DFT results

CaAuSi [P63/mmc] was studied in r2SCAN, where its total magnetic moment per atom equals 0.10 μB/atom.
Within r2SCAN+U, Sr6Mn3RuO14 [Amm2] is found to have a total magnetic moment per atom of 0.00 μB/atom.
YFeNiSi2 [I-4m2] was studied in r2SCAN, where its total magnetic moment per atom equals 0.00 μB/atom.
Ca6Zn2Ga [Immm] was studied in r2SCAN, where its total magnetic moment per atom equals 0.01 μB/atom.
Co3As [Cmcm] was studied in r2SCAN, where its total magnetic moment per atom equals 1.17 μB/atom.
Mn2Pt5Ge [Pbam] was studied in r2SCAN, where its total magnetic moment per atom equals 0.00 μB/atom.
Within r2SCAN+rVV10, C8H20Cu4N2O18P4 [P-1] is found to have a total magnetic moment per atom of 0.00 μB/atom.
Na3MoH8 [I-42m] was studied in r2SCAN, where its total magnetic moment per atom equals 0.00 μB/atom.
Within r2SCAN, Rb2Zn3PuF12 [R-3m] is found to have a total magnetic moment per atom of 0.22 μB/atom.
Cs3MnO3 [P-1] was studied in r2SCAN+U, where its total magnetic moment per atom equals 0.00 μB/atom.
V12PdPt3 [Pmmm] was studied in r2SCAN, where its total magnetic moment per atom equals 0.00 μB/atom.
Within r2SCAN, CrFe4Rh5 [P4/mmm] is found to have a total magnetic moment per atom of 2.12 μB/atom.
FeRhPt2 [I4/mmm] was studied in r2SCAN, where its total magnetic moment per atom equals 1.28 μB/atom.
Within r2SCAN+rVV10, NaAgUSe3 [Cmcm] is found to have a total magnetic moment per atom of 0.00 μB/atom.
Within r2SCAN, GdYCu2O4 [P-3m1] is found to have a total magnetic moment per atom of 0.00 μB/atom.
Hf4VN4 [I4/m] was studied in r2SCAN, where its total magnetic moment per atom equals 0.14 μB/atom.